Computed values

crystal & symmetry & case & theory & semilocal ionisation energy [eV] & semilocal electron affinity [eV] \\
\hline
Bi2OF4 & Cmcm & (010) surface & r2SCAN+rVV10 & 8.24 & 5.04 \\